Computed values

formula, symmetry, theory, result
SrNi4O8, R-3m, PBEsol+DMFT, largest long-lived d-shell local moment in the paramagnetic state 1.751 μ_B; max. d-shell μ_inst 1.824 μ_B
Ru₇Ir₃, P6̄m2, r2SCAN+rVV10, density of states N(E) averaged over approximately EF ± 0.4 eV 0.840 states/eV per atom